DFT results

CuCdScS3 in R3m, rhombohedral by HSE06 => calculated band gap 1.80 eV
Hf5In2B8 in P-6m2, hexagonal by r2SCAN => volume 12.6 Å³/atom